First-principles data

2H-AlN, oxygen-vacancy pair (O(N)–V(Al)), charge +1, spin 3/2, about Cs symmetry, nucleus: Al with 4 N at 1.87 to 1.89 Å, 1.89 Å from the atom with the most spin | HSE06 (remark: a state with opposed spins is lower; the ground state is unsure) | ²⁷Al CQ 4.04 MHz | η 0.09 | Voronoi atomic spin population ρ 0.000 electrons | local s-channel spin population (PAW-sphere projection) -0.003 electrons | local p-channel spin population (PAW-sphere projection) -0.006 electrons | d contribution to the site's PAW-sphere spin magnetisation 0.004 electrons
alpha-Al2O3 (R-3c), interstitial Cu, charge +3, spin 1, about S6 symmetry, nucleus: Al with 6 O at 1.80 to 1.98 Å, 2.28 Å from the atom with the most spin, mean of 2 alike | r2SCAN on HSE06 geometries | ²⁷Al CQ -0.76 MHz | Voronoi atomic spin population ρ -0.005 electrons
InGaZnO4 (P2/m), aluminum-vacancy pair (Al(Ga)–V(Zn)), Ga and Zn ordered in rows, charge -1, spin 1/2, about C1 symmetry, nucleus: Al with 5 O at 1.81 to 1.99 Å, part of the defect, 3.98 Å from the atom with the most spin | HSE06 (remark: this charge is never the stable one) | ²⁷Al CQ 2.08 MHz | η 0.88 | Voronoi atomic spin population ρ 0.000 electrons
beta-Ga2O3 (C2/m), Al on Ga's site next to interstitial O, charge +1, spin 1/2, on the Ga site with 6 O at a mean 2.00 Å, about C1 symmetry, nucleus: Al with 6 O at 1.84 to 1.98 Å, part of the defect, 1.91 Å from the atom with the most spin | HSE06 | ²⁷Al CQ -2.33 MHz | η 0.46 | Voronoi atomic spin population ρ 0.000 electrons | local s-channel spin population (PAW-sphere projection) -0.001 electrons | local p-channel spin population (PAW-sphere projection) -0.001 electrons
4H-SiC (P63mc), aluminum-vacancy pair (Al(Si)–V(C)), 4H polytype, charge -2, spin 1/2, on the hexagonal site of Si and the quasi-cubic site of C, about Cs symmetry, nucleus: Al with 3 C at 2.05 to 2.11 Å and 1 Si at 2.64 Å, part of the defect, 2.74 Å from the atom with the most spin | PBEsol on HSE06 geometries | ²⁷Al CQ 8.67 MHz | Voronoi atomic spin population ρ 0.091 electrons
β-Si3N4 (P63/m), aluminum-hydrogen pair (Al(Si)–H(i)), charge -1, spin 1/2, about Cs symmetry, nucleus: Al with 4 N at 1.83 to 1.84 Å, part of the defect, 2.59 Å from the atom with the most spin | HSE06 (remark: this charge is never the stable one) | ²⁷Al CQ 2.67 MHz | η 0.38 | Voronoi atomic spin population ρ -0.002 electrons | local p-channel spin population (PAW-sphere projection) -0.001 electrons
cassiterite (SnO2), aluminum-vacancy pair (Al(Sn)–V(O)), charge +2, spin 1/2, about Cs symmetry, nucleus: Al with 5 O at 1.79 to 2.03 Å, part of the defect, 2.03 Å from the atom with the most spin | PBEsol on HSE06 geometries | ²⁷Al CQ 8.32 MHz | Voronoi atomic spin population ρ -0.007 electrons